Calculations on a neutral C vacancy in LaCo2C2 [I4/mmm] (25-atom cell, from the pure elements) with DFT-PBE (remark: doubtful: it includes the strain energy of another functional's geometry) yield an energy of formation of 0.46 eV.